Simulation summary

[ωB97M-V//ωB97X-D3(BJ)] breakup of the free negative ion GeI2⁻ into GeI and I⁻ fragments (remark: not checked against measurements): dissociation energy at 0 K = 1.54 eV
[ωB97M-V//ωB97X-D3(BJ)] breakup of the free negative ion ZrClBr2⁻ into ZrBr2 and Cl⁻ fragments (remark: not checked against measurements; a ground state's spin is unsure): dissociation energy at 0 K = 3.15 eV